Simulation summary

Mo3TaTe8, two-dimensional crystal
functional: r2SCAN meta-GGA
workfunction: 5.06 eV

HfZrSe3Te, two-dimensional crystal
functional: DFT (PBE)
remark: doubtful
workfunction: 4.91 eV

ReMo2S5Se, two-dimensional crystal, uniaxial strain of +2% parallel to the shortest primitive vector, no Poisson relaxation
functional: DFT (PBEsol)
remark: doubtful
workfunction: 4.37 eV

Fe2AsCl, two-dimensional crystal, uniaxial strain of -0.8% parallel to the shortest primitive vector
functional: DFT (PBE)
remark: doubtful
workfunction: 5.11 eV

NbWTe4, sheet
functional: DFT (PBE)
workfunction: 4.93 eV

GaHgSSe, two-dimensional crystal, under an in-plane biaxial strain of +2%
functional: DFT-LDA
remark: doubtful
workfunction: 6.20 eV

Mn2AsPS6, two-dimensional crystal, under an in-plane biaxial strain of +1.5%
functional: HSE06 hybrid DFT
remark: doubtful
workfunction: 6.05 eV

nickel monoxide, two-dimensional crystal
functional: RPBE
workfunction: 4.43 eV

vanadium ditelluride, two-dimensional crystal
functional: DFT (PBEsol)
workfunction: 4.65 eV

zirconium monochloride, two-dimensional crystal, under an in-plane biaxial strain of -0.8%
functional: DFT (PBE)
workfunction: 3.86 eV

vanadium disulfide, two-dimensional crystal, in the unit cell of MoS2
functional: DFT (PBEsol)
workfunction: 5.94 eV

ReMoS4, two-dimensional crystal, under an in-plane biaxial strain of +1.5%
functional: r2SCAN meta-GGA
workfunction: 4.54 eV

VHf2S6, two-dimensional crystal
functional: DFT-LDA
workfunction: 5.99 eV

GeSc2S2Te2, two-dimensional crystal, under an in-plane biaxial strain of +1%
functional: HSE06 hybrid DFT
remark: doubtful
workfunction: 5.10 eV

HfSn3Se8, sheet
functional: DFT-LDA
workfunction: 6.00 eV

SnVS4, two-dimensional crystal, under an in-plane biaxial strain of +2%
functional: r2SCAN meta-GGA
workfunction: 6.37 eV

VW2S5Se, two-dimensional crystal
functional: DFT (PBE)
remark: doubtful
workfunction: 5.70 eV

Ga2SeTe2, sheet, on the lattice of Sb2SeTe2
functional: r2SCAN meta-GGA
remark: doubtful
workfunction: 6.06 eV

TiSeTe, two-dimensional crystal, uniaxial strain of +2% parallel to the shortest primitive vector
functional: DFT (PBE)
remark: doubtful
workfunction: 5.02 eV

CoRuCl6, two-dimensional crystal
functional: DFT (PBEsol)
workfunction: 6.00 eV

Pt2OTe, sheet
functional: PBE+SOC
remark: doubtful
workfunction: 4.43 eV

molybdenum(IV) sulfide, two-dimensional crystal
functional: DFT (PBE)
remark: doubtful
workfunction: 5.71 eV

MoReTe4, two-dimensional crystal
functional: DFT (PBE)
workfunction: 4.41 eV

SnZrSe4, two-dimensional crystal, in the unit cell of ZrSnS4
functional: DFT-LDA
workfunction: 5.71 eV